Simulation summary

- w-BN (space group P63mc), +1.5% shear strain between [11-20] and [0001]: PET-OMAD-S (machine-learned potential) mean lattice thermal conductivity at 300 K 662.4 W/(m K), lattice thermal conductivity across the c axis at 300 K 680.2 W/(m K), lattice thermal conductivity along the c axis at 300 K 626.7 W/(m K), mean lattice thermal conductivity at 300 K with a single isotope of each element 1145 W/(m K); vs measured: unstrained BN (cubic, F-43m): thermal conductivity = 6 W/(cm K), or 600 W/(m K) (300 K); unstrained BN (h-BN, P63/mmc): thermal conductivity = 602 W/(m K) (in the basal plane, 298 K, trilayer, uncertainty 247); unstrained BN (hexagonal (α-BN), P63/mmc): thermal conductivity = 2.9 W/(m K) (along c)
- tetragonal Al1 Co1 Cu1 Nb1 (space group P4mm): MACE-MPA-0 (machine-learned potential) elastic constant C44 96.80 GPa, Poisson's ratio (Hill average) 0.299, longitudinal speed of sound in a polycrystal 5.914 km/s, transverse speed of sound in a polycrystal 3.164 km/s, elastic Debye temperature 442.9 K
- AlB2-type TaB2 (space group P6/mmm): r2SCAN formation energy -0.68 eV/atom; vs measured: formation enthalpy = -50.2 kcal/mol
- hexagonal Si1 Sn1 (space group P-6m2), -2.4% (0001) biaxial strain, out-of-plane dimension fixed: PET-OMat-S+D3(BJ) (machine-learned potential) energy relative to the unstrained cell 15.29 meV/atom, mean in-plane stress, positive in tension -3.970 GPa